Calculated properties

Compound & Symmetry & System & Theory & Remark & Result \\
\hline
Ba-doped monoclinic ZrO₂ (P21/c) with Ba on 6.25% of cation sites and charge-compensating vacancies on 3.12% of O sites & - & clamped to the polar phase's (111) plane at +2% biaxial strain, in its own lowest orientation, one quasi-random Zr30Ba2O62 cell & DFT-r2SCAN & not checked against measurements; the polar phase is strongly distorted & total energy difference with respect to the Pca2_1 ferroelectric film -3.9 meV per formula unit \\
cubic Mg₃CdTe₄ & P4̄3m & N_Te defect, an ordered alloy, in the growth that favours it most, with chemical potentials relative to the elements of -1.03 eV for N and -1.03 eV for Te & r²SCAN+rVV10 with HSE06 band edges & not checked against measurements & defect formation energy at the valence band maximum (q = +1) 2.98 eV; defect formation energy at the valence band maximum (q = -1) 3.34 eV; defect formation energy with EF halfway between the VBM and CBM 1.96 eV \\
o-Hf₀.₅Zr₀.₅O₂ (Pca2_1) anion-codoped with N (1.56% of the anion sites) and F (1.56% of the anion sites) & - & stress-free, one quasi-random Hf16Zr16O62NF cell & r²SCAN+rVV10 & - & average polar distortion amplitude per anion, measured from the fluorite positions 0.284 angstrom \\
elemental silicon & - & Mn_Si defect, charge +1, 2 unpaired electrons, no free-carrier scattering, 1e20 defects/cm³, 300 K, relaxation-time approximation & r²SCAN + T-matrix and Boltzmann transport & this method missed its lab check on dopants that give free carriers; leaves out scattering by the defect's spin or reorientation & frequency below which phonons carry 50% of the heat 1.5 THz; cutoff phonon mean free path for 50% accumulation of κ_lat 1500 nm \\
cubic boron nitride & F4̄3m & Hᵢ defect, charge 0, C3v symmetry, atom: the defect's H, with 1 N and 1 B as neighbours & DFT-r2SCAN & - & on-site force constant along the stiffest axis (all other atoms fixed) 26.9 eV/Å²; self-force constant along the middle principal axis with the rest of the lattice frozen 3.92 eV/Å²; minimum principal value of the onsite force-constant tensor Φii (all other atoms clamped) 3.91 eV/Å²; harmonic zero-point energy difference (H minus D) 85 meV \\
a-InGaZnO (In:Ga:Zn = 2:3:1) & - & O atom (bonded to 1 In and 2 Ga; to 1 In, 1 Ga and 1 Zn without the defect; 3.20 Å from the defect) at interstitial H (charge +1; as a hydroxyl; nearest metals Ga at 2.5 Å, In at 2.6 Å, Zn at 2.7 Å, In at 2.8 Å and Ga at 2.8 Å) & DFT-r2SCAN & such values missed their lab check; a learned potential made the glass & C_Q(¹⁷O) 3.72 MHz; asymmetry ηQ of the quadrupole coupling tensor 0.84 \\
amorphous ternary oxide containing indium and zinc in a mole ratio of 1 to 2 & - & In atom (bonded to 5 O; 2.93 Å from the defect) at an O vacancy (charge 0; the missing O was bonded to 1 In and 3 Zn; nearest metals Zn at 1.5 Å, Zn at 1.7 Å, Zn at 1.8 Å, In at 2.8 Å and In at 2.9 Å) & DFT-r2SCAN & not checked against measurements; a learned potential made the glass; with the core hole its sign may differ & In 1s XPS binding energy shift (initial-state approximation) referenced to the mean of all In sites in the defect-free film 0.22 eV; ΔEB(In 1s, initial state) with respect to the same site in the defect-free cell -0.05 eV \\
hydroxylated bixbyite In₂O₃(111) with 3.4 bridging OH/nm² & - & reaction O-InMe2* + O3 → O-InMe(CH2-OOOH)* (oxidant's insertion; following O-H* + InMe3 → O-InMe2* + CH4; the grafted In is bonded to one O and one OH of the surface), 1.78 nm² cell & transition-state theory on r²SCAN+rVV10 & not checked against measurements; a higher saddle may lie on the way; a lower path may exist; one determinant describes ozone poorly & log10 of the reaction rate per free site in s⁻¹ from the gas at 1 Torr and 100 °C 2.1; log10 of the reaction rate per free site in s⁻¹ from the gas at 1 Torr and 200 °C 1.9; log10 of the reaction rate per free site in s⁻¹ from the gas at 1 Torr and 300 °C 1.9; log10 of the reaction rate per free site in s⁻¹ from the gas at 1 Torr and 400 °C 1.9; log10 k_ads→TS (k in s⁻¹) at 100 °C 3.6; log10 k_ads→TS (k in s⁻¹) at 200 °C 5.7 \\